Computed values

GW (G₀W₀@PBE) predicts that HfTiO4 (space group I-4m2) has a calculated minimum direct band gap of 4.300 eV.

revPBE predicts that cubic CrN (chromium mononitride) (space group Fm-3m) (same cell size and shape as NbN) (remark: doubtful) has a N(E) within ~0.2 eV of E_F of 0.595 states/eV per atom.

PBE+D3(BJ) gives 2H-SnS2 (space group P-3m1) (-1.6% biaxial strain in the (0001) plane) a cell length a of 3.609 angstrom, a cell length c of 5.877 angstrom, a density ρ of 4.581 g/cm3, an avg. NN distance r_NN of 2.566 angstrom, a shortest Sn–neighbor distance in the first coordination shell of 2.566 angstrom and a longest Sn–X distance (X = first-shell neighbor) of 2.566 angstrom. As measured, unstrained SnS2 (CdI2 type, P-3m1) has a = 3.639, c = 5.884 Å. As measured, unstrained SnS2 (P-3m1) has a density of 4.5 g/cm³ (288 to 298 K).

PET-OMAD-S (machine-learned potential) predicts that tetragonal GaMg2P4V (space group I-4) has a min. optical phonon freq. at Γ (imag. as negative) of 86.65 1/cm.

DFT-PBEsol gives tetragonal Te5Tl2 (space group I4/m) a VRH shear modulus G of 10.93 GPa, an aggregate Young's modulus Y (VRH) of 27.48 GPa, a stiffness matrix element C11 of 38.21 GPa, a stiffness matrix element C12 of 5.64 GPa, a stiffness matrix element C13 of 9.81 GPa and a stiffness matrix element C33 of 44.22 GPa.

DFT-PBE predicts that NaKClI (space group R3m) (at 2 GPa) has a cell length a of 4.381 angstrom, a cell length c of 21.92 angstrom, a density ρ of 3.069 g/cm3, an avg. NN distance r_NN of 3.009 angstrom and an average K-site bond length (6 nearest neighbors) of 3.239 angstrom.

DFT-PBEsol predicts that monoclinic Ni7Pd (space group P2/m) (+1.5% biaxial strain parallel to (001)) has a volume per atom of 11 Å³ per atom.

MACE-MPA-0+D3(BJ) (machine-learned potential) gives ZnSnO2 (space group P4mm) a volume per atom of 17 Å³ per atom.